DFT results

compound & symmetry & system & theory & remark & result \\
\hline
single interstitial Ir atom in a-TiSi$_2$O$_6$ & - & charge -1, Fermi level at mid-gap, mean over cells' lowest sites & DFT-r2SCAN & not checked against measurements; a learned potential made the glass; the glass settled further in some cells & solution energy with bulk iridium as the reference state 4.53 eV; solution energy relative to an isolated Ir atom -2.58 eV \\
single interstitial Au atom in a-Si$_3$N$_4$ & - & charge +1, Fermi level at mid-gap, mean over cells' lowest sites & HSE06 on r2SCAN geometries & not checked against measurements; a learned potential made the glass; the guest binds to a flaw of the glass in some cells; the glass settled further in some cells & solution energy relative to an isolated Au atom -0.80 eV \\
an extra Ca atom in hydrogenated amorphous silicon, with 10% H & - & charge +1, Fermi level at mid-gap, mean over cells' lowest sites & DD-PBE0 on r2SCAN geometries & not checked against measurements; a learned potential made the glass; the glass settled further in some cells; charge or spin leaves the guest in some cells & solution energy relative to an isolated Ca atom -2.92 eV \\
Ni3Si & Pm-3m & Ca on Si's site, rich limits set by the pure elements or spontaneous vacancies, ignoring other compounds & RPBE on r2SCAN geometries & not checked against measurements & solution energy of Ca under Ni-rich conditions, relative to bulk Ca 1.39 eV; solution energy of Ca under Si-rich conditions, relative to bulk Ca 3.10 eV \\
Nb$_2$N & P$\bar{3}$1m & Cd substitutional on N, the lowest of the inequivalent sites & optB86b-vdW on r2SCAN geometries & not checked against measurements & solution energy of Cd relative to bulk Cd and N$_2$ 9.51 eV \\
VN & P$\bar{6}$m2 & Ir substitutional on vanadium & optB86b-vdW on r2SCAN geometries & not checked against measurements & solution energy of Ir relative to bulk Ir and bulk V 5.05 eV \\
TiC & Fm$\bar{3}$m & interstitial Cl atom, most stable site, Cl takes a site of C and pushes that atom out, Cl next to 6 Ti and 4 C, host C displaced off the lattice sites, Cl taken from HCl with release of H2 & DFT-r2SCAN & not checked against measurements; the lowest interstitial has a host atom off its site, which may take a high barrier to reach & energy of solution ΔE$_{sol}$ (ZPE not included) 4.67 eV; heat of solution with zero-point correction 4.69 eV \\
TiN & Fm$\bar{3}$m & Ir substitutional on Ti, rich limits set by the pure elements or spontaneous vacancies, ignoring other compounds & RPBE on r2SCAN geometries & not checked against measurements & solution energy of Ir under Ti-rich conditions, relative to bulk Ir 5.35 eV; solution energy of Ir under N-rich conditions, relative to bulk Ir 3.58 eV \\
an extra Y atom in amorphous Ir45Ta55 & - & relaxed from the largest voids, mean over sites & PBEsol on r2SCAN geometries & not checked against measurements; a learned potential made the glass & solution energy with bulk yttrium as the reference state 0.81 eV; saddle-point solution energy of the lowest-barrier hop vs. bulk Y 3.85 eV \\
Al$_3$Sc & Pm$\bar{3}$m & Re substitutional on Sc, rich limits set by the pure elements or spontaneous vacancies, ignoring other compounds & optB86b-vdW on r2SCAN geometries & not checked against measurements & solution energy of Re under Al-rich conditions, relative to bulk Re 0.72 eV; solution energy of Re under Sc-rich conditions, relative to bulk Re 2.64 eV \\
excess W atom dissolved in fluorosilicate glass (SiOF) at 7% F & - & charge +2, Fermi level at mid-gap, mean over cells' lowest sites & DD-PBE0 on r2SCAN geometries & not checked against measurements; the glass is a bond-switching model & solution energy relative to an isolated W atom -1.87 eV \\
Ti$_2$AlN & P6$_3$/mmc & interstitial vanadium atom & optB86b-vdW on r2SCAN geometries & not checked against measurements & E$_{sol}$(V) vs. bulk V 3.17 eV \\
MoN & Pnma & V_N–C complex, C next to 6 Mo, including the vacancy's formation, C taken from CH4 with release of H2, removed N referred to the pure element & r2SCAN+rVV10 on rescaled r2SCAN geometries & not checked against measurements; the defect's cell may have distorted, which slightly raises its energy & energy of solution ΔE$_{sol}$ (ZPE not included) 2.34 eV; solution energy including r2SCAN zero-point energy 1.79 eV \\
TaN & P-62m & Cd on N's site, rich limits set by the pure elements or spontaneous vacancies, ignoring other compounds & PBEsol on r2SCAN geometries & not checked against measurements; may not be converged with the cell's size & solution energy of Cd under Ta-rich conditions, relative to bulk Cd 8.77 eV; solution energy of Cd under N-rich conditions, relative to bulk Cd 11.46 eV \\
Nb$_4$N$_3$ & I4/mmm & Cd substitutional on N, the lowest of the inequivalent sites & RPBE on r2SCAN geometries & not checked against measurements & solution energy of Cd relative to bulk Cd and N$_2$ 8.86 eV \\
IrSi & Pnma & interstitial Pt & DFT-r2SCAN & not checked against measurements; it pushes an atom of Ir off its site & E$_{sol}$(Pt) vs. bulk Pt 1.79 eV \\
NbC & Fm$\bar{3}$m & interstitial Os atom & DFT-r2SCAN & not checked against measurements & E$_{sol}$(Os) vs. bulk Os 8.73 eV \\
NbSi$_2$ & P6$_2$22 & interstitial Sb atom & RPBE on r2SCAN geometries & not checked against measurements; it pushes an atom of Si off its site & E$_{sol}$(Sb) vs. bulk Sb 4.49 eV \\
Ni$_2$Al$_3$ & P$\bar{3}$m1 & K substitutional on Ni & optB86b-vdW on r2SCAN geometries & not checked against measurements & solution energy of K relative to bulk K and bulk Ni 6.23 eV \\
Ni$_2$Si & Pnma & K substitutional on Si, rich limits set by the pure elements or spontaneous vacancies, ignoring other compounds & optB86b-vdW on r2SCAN geometries & not checked against measurements & solution energy of K under Ni-rich conditions, relative to bulk K 3.97 eV; solution energy of K under Si-rich conditions, relative to bulk K 5.58 eV \\
Ti$_2$AlC & P6$_3$/mmc & Au substitutional on Al & RPBE on r2SCAN geometries & not checked against measurements & solution energy of Au relative to bulk Au and bulk Al 0.30 eV \\
ScAl & Pm$\bar{3}$m & Ca substitutional on Al & RPBE on r2SCAN geometries & not checked against measurements & solution energy of Ca relative to bulk Ca and bulk Al 2.06 eV \\
MoC & P$\bar{6}$m2 & Ag substitutional on C, rich limits set by the pure elements or spontaneous vacancies, ignoring other compounds & RPBE on r2SCAN geometries & not checked against measurements & solution energy of Ag under Mo-rich conditions, relative to bulk Ag 8.33 eV; solution energy of Ag under C-rich conditions, relative to bulk Ag 8.70 eV \\
Mo$_2$N & I4$_1$/amd & Ca substitutional on Mo & DFT-r2SCAN & not checked against measurements; the host's order may not be its lowest; the perfect host can distort, which makes this less sure; the ideal crystal is unstable in this method; may not be converged with the cell's size & solution energy of Ca relative to bulk Ca and bulk Mo -0.52 eV \\